Calculated properties

[r²SCAN on HSE06 geometries] wurtzite OZn, Mo(Zn), charge +3, spin 1/2, about Cs symmetry, nucleus: Zn with 4 O at 1.95 to 2.09 Å, 3.46 Å from the atom with the most spin, mean of 2 alike: zinc-67 nuclear quadrupole coupling constant (NQCC) = 18.2 MHz, net spin within the atom's Voronoi cell = 0.007 electrons
[HSE06] corundum (Al₂O₃), Si(Al)–Zn(Al) complex, charge +1, spin 1/2, about C1 symmetry, nucleus: Zn with 6 O at 1.92 to 2.24 Å, part of the defect, 2.07 Å from the atom with the most spin: zinc-67 nuclear quadrupole coupling constant (NQCC) = -30.9 MHz, quadrupolar asymmetry parameter ηQ = 0.28, net spin within the atom's Voronoi cell = 0.136 electrons, s contribution to the site's PAW-sphere spin magnetisation = -0.018 electrons, local p-channel spin population (PAW-sphere projection) = -0.018 electrons, d contribution to the site's PAW-sphere spin magnetisation = 0.173 electrons
[DD-PBE0 on HSE06 geometries] β-Ga2O3 (space group C2/m), Fe on Ga's site next to Zn on Ga's site, charge +1, spin 3/2, on the Ga site with 4 O at a mean 1.84 Å and the Ga site with 6 O at a mean 2.00 Å, about C1 symmetry, nucleus: Zn with 4 O at 1.88 to 2.07 Å, part of the defect, 3.43 Å from the atom with the most spin (remark: the ground state is unsure): zinc-67 nuclear quadrupole coupling constant (NQCC) = 31.6 MHz, net spin within the atom's Voronoi cell = 0.007 electrons
[r²SCAN on HSE06 geometries] GaInO₄Zn (space group P2/m), W(In), Ga and Zn ordered in rows, charge +1, spin 1, on the In site with 6 O at a mean 2.19 Å, about C2h symmetry, nucleus: Zn with 4 O at 1.96 to 2.04 Å, 3.55 Å from the atom with the most spin, mean of 4 alike (remark: sensitive to the k-mesh): zinc-67 nuclear quadrupole coupling constant (NQCC) = 7.52 MHz, net spin within the atom's Voronoi cell = 0.002 electrons